Crystal	Space group	System	Theory	Workfunction [eV]
NbV2	Fd-3m	(100) surface	r2SCAN	3.85